At the HISS level, a molybdenum substitutional on silicon (Mo(Si)) in 3C-SiC (#216) (net magnetization 0 μB (q = +2), 1 μB (q = +1)) (remark: such values missed their lab check) shows a photoluminescence linewidth at 0 K for recombination of a conduction-band electron with the defect in charge state +2 of 0.43 eV.
At the r2SCAN on r2SCAN+rVV10 geometries level, reacted SiHCl3 (split into Cl2HSi (on Ga and N) and Cl (on Ga)) on clean (101̄0)-oriented GaN surface (surface coverage 1.01 nm⁻²) (remark: other products may be lower) shows an adsorbate-induced vacuum level shift relative to the adsorbate-free surface of 0.29 eV.
According to HSE06-D3(BJ)//r2SCAN+rVV10 with a ωB97M-V cluster correction, the etch step (*O)SiF3 + CH3F(g) → *OCH3 + SiF4(g) (CH3F breaking the last Si-O back bond; once the site has reacted with 1 HF) on α-quartz SiO2(0001) with 9.7 geminal silanols per nm² (1.44 nm² cell) (remark: not checked against measurements; a better way to the gas may need less; other bonds change too) has a desorption energy E_des of the volatile product of 0.24 eV.
According to r2SCAN+rVV10, the etch step (*N)2SiF2 + HCl(g) → (*N)SiClF2 + *NH (HCl breaking the Si-N back bond; once the site has reacted with 1 HF; the site also has a dative bond to *NH2) on β-Si₃N₄(0001) with 6.0 × 10¹⁴ F/cm² and 6.0 × 10¹⁴ NH/cm² (A_cell = 1.50 nm²) (remark: other bonds change too; charges from the smooth valence density) has a net charge of the gas-derived atoms from Bader analysis of the adsorbed product state of -0.28 e.
According to TASK on r2SCAN+rVV10 geometries, a (001)-oriented polar orthorhombic Hf₀.₅Zr₀.₅O₂ film (space group Pca2_1) between two short-circuited HfN(110) electrodes (t_FE = 8 cation layers, ordered cations, B1-HfN strained to the FE lattice, abrupt monodomain model, P vs. cubic fluorite) (remark: the same calculation in r2SCAN+rVV10 missed its lab check; the electrode is strained by up to 5.1%; electrons in the film probably pin an interface's barrier; includes any change in the interface's bonding) has a change in electron Schottky barrier height on polarization reversal (P away from minus toward the electrode) of 0.62 eV.
At the harmonic transition-state theory on r2SCAN+rVV10//rev-vdW-DF2 level, Mo(C₆H₆)₂* → Mo(C₆H₆)* + C₆H₆* on CO-precovered Mo(110) (9.1 CO/nm²) (slab cell with a surface area of 1.75 nm²) (remark: the same calculation in rev-vdW-DF2 missed its lab check on clean surfaces' barriers; the program warned about an electronic state; the barrier may be too high, as the path starts above the reactants' lowest state; the path may rise further; only an estimate, as no saddle converged; may be too fast, as any rise to the separated fragments isn't counted) shows a log10 of the forward rate constant in s⁻¹ at 200 °C of 2.9, a log10 of the forward rate constant in s⁻¹ at 300 °C of 4.6 and a log10 of the forward rate constant in s⁻¹ at 400 °C of 5.7.
At the HSE06 on r2SCAN geometries level, an In atom (bonded to 6 O at 2.13 to 2.45 Å) in In₂O₃ (amorphous) (sample 7, generated by quenching, no defect introduced) (remark: such values missed their lab check, which had only other elements; a learned potential made the glass) shows a QCC C_Q for In-115 of -176 MHz.
According to r2SCAN+rVV10, one Ne atom in amorphous Ga2O3 (at one cell's lowest site, centred 2.72 Å from the nearest atom of the undisturbed glass, closest contact Ne to O 2.78 Å) (remark: not checked against measurements; a learned potential made the glass) has an incorporation energy relative to the isolated gas species (negative if bound) of -0.11 eV and a ZPE term in the dissolution energy of 0.02 eV.
According to ωB97X-D3(BJ), the transition state of the gas-phase silylation WH2Cp2 + Si2Cl6 → WH(SiCl3)Cp2 + SiHCl3 (singlet path) has a breaking W–H bond length of 1.72 Å, a Mayer bond order for the W-H bond being cleaved of 0.52, a Si–Si distance of the bond being broken of 2.99 Å, a Mayer bond index of the cleaving Si–Si bond of 0.46, a forming W–Si bond length of 2.57 Å and a MBO(W···Si) for the bond being formed of 0.85.
According to RPBE ΔSCF on r2SCAN+rVV10 geometries, an N atom (bonded to 2 C and Si) of intact adsorbed SiH2(NEt2)2 on bare NiSi (010) substrate (Pnma axes, b < a, c) (surface coverage 0.44 nm⁻²) (remark: its lab check passed, but had no case like this; the thin slab distorts; the surface is metastable, as it has a lower form) has a N 1s binding energy (referenced to the Fermi level, calibrated to one measured line) of 398.71 eV.
At the DFT-HSE06 level, an O vacancy with added OH near the Si₄O₅N₂/Si(001) interface (z = 0.3 Å into amorphous Si₄O₅N₂, with z = 0 at interface 1) (remark: one site in one model; a lower structure may be missing; its depth differs with its charge; not checked against measurements) shows a reaction energy for passivation exchanging atoms with gas-phase H₂ and O₂, Fermi level at mid-gap of Si, exothermic negative of -3.00 eV and a reaction energy for passivation by H₂O with release of 1/2 H₂ (E_F at Si mid-gap, negative = exothermic) of -0.39 eV.
At the DFT-r2SCAN level, a carbon interstitial defect (Cᵢ) in TiN (#225) (minimum-energy C_N kick-out configuration, C adjacent to 1 N, N host atoms displaced from lattice sites, C delivered from CH₄ with release of H₂) (remark: not checked against measurements) shows a solution energy E_sol excluding zero-point energy of 6.96 eV and a zero-point-corrected energy of solution ΔE_sol of 6.42 eV.
At the HSE06-D3(BJ)//r2SCAN+rVV10 level, the reaction Ga* + 3 F* + 3 Hdmae(g) → Ga vacancy + Ga(dmae)3(g) + 3 HF(g) (dmae = 2-dimethylaminoethoxide) at a top Ga atom (originally bonded to 5 F) on five-coordinate site of GaF₃(011̄2) (2.01 nm² slab cell) (remark: r2SCAN+rVV10 missed its lab check on which materials etch) shows an overall reaction energy per atom removed of 3.56 eV.
At the r2SCAN+rVV10//rev-vdW-DF2 level, the reaction Si3H8* → SiH3SiH2SiH2* + H* on Si-terminated PtSi(011) (axes b < a < c) precovered with 5.1 F per nm² (1.58 nm² cell) (remark: the same calculation in rev-vdW-DF2 missed its lab check on clean surfaces' barriers; any barrier to entering the layer is left out) shows an energy of the activated complex relative to the reactant in the gas phase of -0.20 eV.
According to DFT-r2SCAN, niobium diffusion by exchange with a vacancy in ZrC (#225) (substituting for Zr, as a complex with a vacant Zr site) has a net Bader charge of the Nb atom in the transition state of 1.15 e, a Nb magnetic moment at the saddle point of 0.34 μB, a defect relaxation volume in the saddle-point configuration of 3.9 Å³ and a shortest Nb-C interatomic distance at the saddle point of 2.05 Å.
According to HSE06 ΔSCF on r2SCAN+rVV10 geometries, a surface P atom (bonded to H and 3 In; 0.3 Å below the adsorbate-free surface's top heavy atom) beside the adsorbed product of the step N2H4 → NHNH2* + H* (N2H4 dissociates at a bond to H) on clean (110)-oriented InP surface (surface coverage 0.68 nm⁻²) (remark: its lab check passed, but had no case like this; the product may have lower forms) has an E_B(P 2p3/2) (adsorbate-free surface E_vac = 0, calibrated to one experimental line) of 134.17 eV and a XPS chemical shift of P 2p3/2 from the substrate component of 0.83 eV.
At the r2SCAN on HSE06 geometries level, a complex of a copper substitutional on zinc and a vacancy on the oxygen sublattice (Cu(Zn)–V(O)) in ZnO (charge 0, spin 1/2, about Cs symmetry, nucleus: O with 4 Zn at 1.97 to 2.01 Å, 3.12 Å from the atom with the most spin) (remark: this charge is never the stable one) shows a spin-up minus spin-down electron count in the atom's Voronoi cell of 0.012 electrons.
At the optB88-vdW//rev-vdW-DF2 level, HCOOH* + O* → HCOO* + OH* over Ru(101̄5) at an O precoverage of 8.9 per nm² (slab cell with a surface area of 1.35 nm²) (remark: the same calculation in rev-vdW-DF2 missed its lab check on clean surfaces' barriers; the layer rearranges into a higher form than its reference, and a lower one may exist; the search may have missed a lower arrangement of the layer; the top lies below the separated reactants or products) shows a reverse activation energy relative to the separately adsorbed products of 0.81 eV and a difference in gas-referenced transition-state energy between the covered and clean surfaces (covered − clean) of 1.11 eV.
According to DFT (LDA), wz-AlN with Hf and compensating vacancies on 6.25% and 2.08% of the cation lattice sites, respectively ((0001) film with ε_xx = ε_yy = 0% in the film plane, one Al₄₄Hf₃N₄₈ SQS supercell, all dipoles reversed together via the layered hexagonal structure) (remark: not checked against measurements) has a barrier height for polarization switching of 323.2 meV per formula unit, an E_reversed − E_initial (dopants fixed in place) of 2.4 meV per formula unit and a half the switched polarization along c of 129.1 μC cm⁻².
At the r2SCAN + T-matrix and Boltzmann transport level, a sulfur substitutional on arsenic (S(As)) in cubic BAs (#216) (neutral charge state, 1 unpaired electron, defect concentration 1 × 10²⁰ cm⁻³) (remark: this method missed its lab check; leaves out scattering by the defect's spin or reorientation) shows a lattice thermal conductivity at room temperature with defect scattering from the mass difference only of 271 W m⁻¹ K⁻¹ and a κ_lat at room temperature with the defect modeled as a pure force-constant perturbation of 174 W m⁻¹ K⁻¹.
At the r2SCAN+rVV10 level, an adatom of Ti on free-standing monolayer WS2 (2H) under 2% biaxial tension shows a most stable charge state for E_F at midgap of 0.00 e.
According to LAK on r2SCAN geometries, an O atom (bonded to 2 In and 2 Zn; 3.30 Å from the defect) at an O vacancy (charge 0; the missing O was bonded to 3 In; nearest metals In at 1.3 Å, In at 1.7 Å, In at 3.4 Å, Zn at 3.5 Å and In at 3.5 Å) in amorphous In-Zn oxide (In:Zn = 2:1) (remark: such values missed their lab check; a learned potential made the glass; the structure isn't a minimum in HSE06; it may ionize in a larger cell; includes a lasting rearrangement of the glass) has a ¹⁷O quadrupolar coupling constant C_Q of -2.26 MHz.
At the r2SCAN on HSE06 geometries level, a ruthenium substitutional on zirconium (Ru(Zr)) in monoclinic ZrO₂ (#14) (charge +2, spin 1, about C1 symmetry, nucleus: Ru with 7 O at 1.84 to 2.15 Å, part of the defect and with the most spin) (remark: the ground state is unsure) shows a spin-up minus spin-down electron count in the atom's Voronoi cell of 1.304 electrons.
At the DFT-r2SCAN level, a free-standing (100) nanofilm (thickness 1.91 nm) of OsSi (#221) (atomic layers: 13, termination: Si on both faces) (remark: this method missed its lab check on elements' work functions; magnetic here, unlike the bulk, perhaps spuriously) shows a WF of 5.26 eV.
At the DFT-r2SCAN level, Cl-doped anatase TiO₂ (I41/amd) with 1.56% of the O sites substituted (9.1×10²⁰ cm⁻³) (periodic array of neutral dopants, at the undoped r2SCAN lattice, site symmetry m) (remark: not checked against measurements; another form is close in energy, and other methods may prefer it) shows a shift of the Fermi level relative to the conduction band edge due to spin-orbit coupling (rigid-band undoped host, same electron count) of 0.000 eV.
According to DD-PBE0, interstitial Cl in amorphous In-Ga oxide (In:Ga = 1:1) (mean over sites, Fermi level at the conduction band minimum, against ½Cl2) (remark: a learned potential made the glass; not checked against measurements) has a defect formation energy E^f[X^q] for q = -1 of -0.91 eV.
At the PBE0-D3(BJ) on r2SCAN+rVV10 geometries level, one H2O molecule in amorphous TiSi2O6 (at one cell's lowest site, centred 2.28 Å from the nearest atom of the undisturbed glass, closest contact H to O 1.63 Å) (remark: not checked against measurements; a learned potential made the glass; bonds of the glass change) shows an incorporation energy relative to the isolated gas species (negative if bound) of -1.31 eV.
According to TASK on r2SCAN geometries, In-site-doped InP (F-43m) with 6.1×10²⁰ Tl atoms per cm³ (3.12% of that sublattice) (periodic dopant array, charge state q = 0, cell fixed to the undoped r2SCAN+rVV10 lattice, no SOC) (remark: the same calculation in HSE06 missed its lab check) has a calculated E_g(doped) − E_g(undoped), taken between host-like band edges of -0.110 eV.
According to B3LYP-D4/C-PCM, the first intermediate in the aqueous cleavage of the B-N bond of B(OH)2-NHBH2 (a cluster model of boron nitride) by water (3 further explicit waters, in pure water, associative path; at this point: adduct) (remark: a structure keeps a stray imaginary mode) has a B–N distance to the leaving group of 1.516 Å.
At the G0W0@ωB97X-D3(BJ)//ωB97X-D3(BJ) level, gaseous SiMe2(NiPr2) (name: (diisopropylamido)dimethylsilicon) (remark: not checked against measurements) shows a binding energy of occupied level 13, counted from the highest, with levels of like energy grouped of 14.2 eV, a binding energy of occupied level 14, counted from the highest, with levels of like energy grouped of 14.4 eV, a binding energy of occupied level 15, counted from the highest, with levels of like energy grouped of 14.9 eV, a binding energy of occupied level 16, counted from the highest, with levels of like energy grouped of 15.2 eV, a binding energy of occupied level 17, counted from the highest, with levels of like energy grouped of 15.9 eV and a binding energy of occupied level 18, counted from the highest, with levels of like energy grouped of 16.6 eV.
At the DFT-r2SCAN level, the recoil ejection of F from the surface of (111)-oriented aluminum with 1.2 × 10¹⁴ fluorine atoms/cm² added to its bare surface (fluorine at the very top of the slab, attached through 1 F–Al bond, recoiling perpendicularly outward, 0 K, 0.83 nm² cell) shows a F–Al bond length to the surface before the recoil of 1.69 Å, a Bader partial charge on the recoil fluorine atom before it is kicked of -0.89 e and a pre-recoil average Bader net charge of the aluminum atoms bonded to it of 1.01 e.
At the r2SCAN+rVV10 level, an O atom (in Cl2OW; bonded to W, and to Si and Co of the surface) of reacted WOCl4 (split into Cl2OW (on Co and Si), Cl (on Si) and Cl (on Co and Si)) on CoSi₂(111) (bare, Si-Co-Si termination) (surface coverage 0.91 nm⁻²) (remark: other products may be lower) shows an O-W bond distance of 2.01 Å, an interatomic distance of the O-Si bond (adsorbate to substrate) of 1.67 Å, an interatomic distance of the O-Co bond (adsorbate to substrate) of 1.98 Å and a vertical distance above the highest heavy atom of the adsorbate-free surface of 1.2 Å.